formula	space group	theory	formation energy [eV/atom]
Sn2GeSi	I212121	PET-OMat-S (machine-learned potential)	0.09